Calculated properties

* α-quartz SiO2 (P3221), C on Si's site next to a vacancy of O: hybrid DFT (HSE06) (remark: C_Si–v_O(0) may not be converged; C_Si–v_O(0) has rearranged away from the named sites) binding energy Eb for EF = Ev + Eg/2 (positive if bound) 0.62 eV, binding energy Eb for neutral defects (positive if bound) 0.62 eV
* monoclinic HfO2 (P21/c, no. 14), N substitutional on O paired with a N substitutional on O: PBE0 binding energy Eb for N_O^{2+} + N_O^{2+} ⇌ (N_O–N_O)^{4+} (positive if bound) 3.24 eV, binding energy Eb for N_O^{+} + N_O^{2+} ⇌ (N_O–N_O)^{3+} (positive if bound) 3.73 eV, binding energy Eb for N_O^{0} + N_O^{2+} ⇌ (N_O–N_O)^{2+} (positive if bound) 3.38 eV, binding energy Eb for N_O^{-} + N_O^{2+} ⇌ (N_O–N_O)^{+} (positive if bound) 2.46 eV, binding energy Eb for N_O^{-} + N_O^{-} ⇌ (N_O–N_O)^{2-} (positive if bound) -0.24 eV
* HfZrO4 (Pc), La on Hf's site next to W on Hf's site, an ordered alloy: DFT (r2SCAN) binding energy Eb for La_Hf^{0} + W_Hf^{2+} ⇌ (La_Hf–W_Hf)^{2+} (positive if bound) 0.22 eV, binding energy Eb for La_Hf^{-} + W_Hf^{2+} ⇌ (La_Hf–W_Hf)^{+} (positive if bound) 0.48 eV, binding energy Eb for La_Hf^{-} + W_Hf^{+} ⇌ (La_Hf–W_Hf)^{0} (positive if bound) 0.32 eV, binding energy Eb for La_Hf^{-} + W_Hf^{0} ⇌ (La_Hf–W_Hf)^{-} (positive if bound) 0.06 eV, binding energy Eb for La_Hf^{-} + W_Hf^{-} ⇌ (La_Hf–W_Hf)^{2-} (positive if bound) 0.02 eV
* θ-Al2O3, Al vacancy defect paired with a Si substitutional on Al: PBE0 (remark: the host may rearrange around Si_Al–v_Al(-1)) binding energy Eb for Si_Al^{+} + Vac_Al^{2-} ⇌ (Si_Al–Vac_Al)^{-} (positive if bound) 1.03 eV
* monoclinic ZrO2 (P21/c), Ca on Zr's site next to Cl on O's site: hybrid DFT (HSE06) binding energy Eb for EF = Ev + Eg/2 (positive if bound) 0.95 eV, binding energy Eb for n-type limit, EF = Ec (positive if bound) 0.65 eV
* beta-Ga2O3 (C2/m), C on O's site next to N on O's site: DFT (r2SCAN) binding energy Eb for C_O^{3+} + N_O^{0} ⇌ (C_O–N_O)^{3+} (positive if bound) 2.79 eV, binding energy Eb for C_O^{0} + N_O^{-} ⇌ (C_O–N_O)^{-} (positive if bound) 1.83 eV
* tetragonal GeO2, O vacancy defect paired with a Ge vacancy defect: DFT (r2SCAN) (remark: the host may rearrange around v_Ge–v_O(+1); v_Ge–v_O can rearrange into a lower defect; the host may rearrange around v_Ge(-1); v_Ge can rearrange into a lower defect) binding energy Eb for Vac_Ge^{-} + Vac_O^{2+} ⇌ (Vac_Ge–Vac_O)^{+} (positive if bound) 2.94 eV
* 3C-SiC (F-43m, no. 216), H interstitial defect paired with a B substitutional on C: hybrid DFT (HSE06) binding energy Eb for B_C^{0} + H_i^{+} ⇌ (B_C–H_i)^{+} (positive if bound) 1.03 eV, binding energy Eb for B_C^{-} + H_i^{+} ⇌ (B_C–H_i)^{0} (positive if bound) 1.68 eV